First-principles data

## diene decoordination Ru(dmbd)(CO)3* → Ru(CO)3* + dmbd* on CO-covered Ru(0001) (3.8 nm⁻²), 1.59 nm² cell, dmbd: 2,3-dimethylbutadiene
harmonic transition-state theory on RPBE//rev-vdW-DF2 results
remark: the barrier may be far too high, as the top wasn't joined to the reactant; no saddle, as the path falls straight to the products; may be too fast, as any rise to the separated fragments isn't counted
log10 of the reactive uptake coefficient at 300 °C, excluding site blocking by the layer: -12.5

## elementary step CH3CH(CH3)OH* → CH3CH(CH3)O* + H* on Br-covered Mo(110) with 5.3 preadsorbed Br atoms per nm², 1.12 nm² cell
harmonic transition-state theory on rev-vdW-DF2 results
remark: this method missed its lab check on clean surfaces' barriers; any barrier to entering the layer is left out; may be too fast, as any rise to the separated fragments isn't counted
log10 of the reactive uptake coefficient at 300 °C, excluding site blocking by the layer: -0.5

## reaction Ir(MeCp)(chd)* → Ir(chd)* + (MeCp)* on Ir(111) precovered with 7.4 O per nm², 1.61 nm² cell, chd: 1,3-cyclohexadiene
harmonic transition-state theory on RPBE//rev-vdW-DF2 results
remark: the path may rise further; any barrier to entering the layer is left out; only an estimate, as no saddle converged; may be too fast, as any rise to the separated fragments isn't counted
log10 of the reactive uptake coefficient at 300 °C, excluding site blocking by the layer: -21.1

## the reaction (CH3)2NNH2* → CH3N(CH2)NH2* + H* on Rh(111) precovered with 3.0 CH2CHCH2 per nm², 1.01 nm² cell
harmonic transition-state theory on RPBE//rev-vdW-DF2 results
remark: the barrier may be too high, as the path starts above the reactants' lowest state; the layer rearranges into a higher form than its reference, and a lower one may exist; any barrier to entering the layer is left out; may be too fast, as any rise to the separated fragments isn't counted
log10 of the reactive uptake coefficient at 300 °C, excluding site blocking by the layer: -22.9